| formula | system | method | shortest H(molecule)–H(inhibitor) distance [Å] | height of the precursor's Ta relative to the undisturbed layer's topmost non-H atom [Å] | q$_{Bader}$ of the adsorbed molecule [e] |
|---|---|---|---|---|---|
| bare Cu(111) slab | (tert-butylimido)tris(dimethylamido)tantalum adsorbed on a full inhibitor layer of butanethiol (bound by BuSH → C4H9S* + ½ H2; 6.1 per nm²), less one molecule per cell,, slab cell with a surface area of 1.48 nm² | r2SCAN+rVV10 | 2.15 | 3.3 | 0.01 |